Computed values

Formula, Symmetry, experimental value, Method, Result
Ca-La-Y compound CaLa2Y2, R-3m, -, DFT-r2SCAN, mean atoms-in-molecules (AIM) charge on Ca 0.76 e; mean atoms-in-molecules (AIM) charge on La -0.49 e; mean atoms-in-molecules (AIM) charge on Y 0.13 e
MgFe6Al6, Immm, -, DFT-r2SCAN, ωp 2.77 eV; RMS Fermi velocity 3.70 ×10⁵ m/s; ρλ 25.4 ×10⁻¹⁶ Ω m²; smallest intraband plasma frequency 2.11 eV; maximum Drude plasma frequency 3.74 eV; resistivity–mean free path product along the best axis 16.2 ×10⁻¹⁶ Ω m²
BaGeO3, P-1, BaGeO3 (hexagonal): density 4.73 g/cm³, DFT-r2SCAN, modulus of rigidity 19.9 GPa; Young modulus 52.8 GPa; Poisson's ratio ν 0.33; calculated density 4.71 g cm⁻³; hydrostatic bulk modulus 47.4 GPa; universal anisotropic index 1.3
V8Al4C3N, P-3m1, -, DFT-r2SCAN, computed VBM–CBM gap 0.00 eV